Simulation summary

[GW (G₀W₀@PBE)] Al4SbP3 (P-43m): calculated lowest direct band-gap energy E_dir = 1.164 eV
[LDA] manganese ditelluride (#205): magnetization M = 1.0 μ_B/atom
[MACE-MPA-0 (machine-learned potential)] AsNiRe (#216) (remark: without LO-TO splitting): highest phonon wavenumber at q = 0 (without LO–TO splitting) = 172 cm^-1
[PBE+D3(BJ)] S8TaW3 (#25), ε_biax = +1% in the (010) plane: average volume per atom = 18 A^3/atom